Simulation summary

tetragonal Sc5Co4Cu(110) [No. 123], 4.3 Å slab
functional: GGA-PBEsol
electronic DOS in a window of about ±0.2 eV centered on the Fermi energy: 1.067 states/eV per atom

monoclinic PtNiCu2Al6(010) [No. 8], 6.2 Å slab
functional: HSE06 hybrid DFT
electronic DOS in a window of about ±0.2 eV centered on the Fermi energy: 0.313 states/eV per atom

InAlBSb3 [Cm]
functional: DFT-LDA
electronic DOS in a window of about ±0.2 eV centered on the Fermi energy: 0.033 states/eV per atom

Cr2Pt6B, (111) film, about 14 Å thick (on the ordered crystal's own axes), with Mo for the outermost Cr
functional: HSE06 hybrid DFT
electronic DOS in a window of about ±0.2 eV centered on the Fermi energy: 0.296 states/eV per atom
spin polarization P close to the Fermi level: 63.58 %
largest local spin magnetic moment μ_spin: 3.674 Bohr magnetons

monoclinic CoPt2Ge4(110) [No. 12], 9.5 Å slab
functional: r2SCAN meta-GGA
electronic DOS in a window of about ±0.2 eV centered on the Fermi energy: 0.384 states/eV per atom

rhombohedral Fe(0001) [No. 166], 7.7 Å slab
functional: HSE06 hybrid DFT
electronic DOS in a window of about ±0.2 eV centered on the Fermi energy: 0.400 states/eV per atom
spin polarization P close to the Fermi level: -44.14 %
largest local spin magnetic moment μ_spin: 3.019 Bohr magnetons

V8Au [I4/mmm], (100) surface, 13.3 Å film
functional: GGA-PBEsol
remark: doubtful: a missing or small moment may come from starting with too little spin, or none
electronic DOS in a window of about ±0.2 eV centered on the Fermi energy: 1.256 states/eV per atom

rhombohedral Sc2SbTe [No. 166]
functional: HISS
electronic DOS in a window of about ±0.2 eV centered on the Fermi energy: 0.399 states/eV per atom
average electron speed at the Fermi level: 6.269 10⁵ m/s